{"compound": "clean (111) surface of aluminum", "system": "surface Al atom (bonded to 6 Al, and to Pt of the adsorbate; 0.7 Å above the adsorbate-free surface's top heavy atom) beside the adsorbed product of the step Pt(MeCp)Me3 → Pt(MeCp)Me2* + Me*, adsorbed at an areal density of 0.91/nm²", "method": "r²SCAN ΔSCF on r²SCAN+rVV10 geometries", "remark": "its lab check passed, but had no case like this; the product may have lower forms", "Al 2p3/2 BE (vs. E_F, one-point calibration to experiment) [eV]": 72.67, "Al 2p3/2 relative binding energy (substrate line set to zero) [eV]": 0.02, "Al 2p3/2 BE shift from the substrate line (initial-state part only) [eV]": 0.02, "Al 2p3/2 final-state shift vs. the substrate line [eV]": 0.00}
{"compound": "AlN(0001) slab with three F adatoms per four first-layer Al atoms", "system": "surface Al atom (bonded to 3 N; 1.9 Å below the adsorbate-free surface's top heavy atom) beside intact adsorbed InMe3, adsorbed at an areal density of 1.00/nm²", "method": "r²SCAN ΔSCF on r²SCAN+rVV10 geometries", "remark": "its lab check passed, but had no case like this; the slab has an unscreened polarization field; partly dissociated, with a bond stretched by over 18%; the slab's own field lowers the top's lines by roughly 0.55 eV against the substrate's; its calibration, in a metal, may not carry over; at best metastable, as a reacted form is lower; a bond of the surface opens", "Al 2p3/2 BE (vs. E_vac of the adsorbate-free surface, one-point calibration to experiment) [eV]": 80.63}
{"compound": "bare a-Al2O3 surface", "system": "surface Al atom (bonded to 5 O; 2.4 Å below the adsorbate-free surface's top heavy atom) beside reacted BCl3 (split into BCl2 (on Al and O) and Cl (on Al)), adsorbed at an areal density of 0.90/nm²", "method": "HSE06 ΔSCF on r²SCAN+rVV10 geometries", "remark": "its lab check passed, but had no case like this; one small patch, and a learned potential made the glass; its calibration, in a metal, may not carry over; other products may be lower", "Al 2p3/2 BE (vs. E_vac of the adsorbate-free surface, one-point calibration to experiment) [eV]": 80.02}